Calculated properties

[r2SCAN+rVV10] NaAsS2 (C2/c): E_f = -0.70 eV atom⁻¹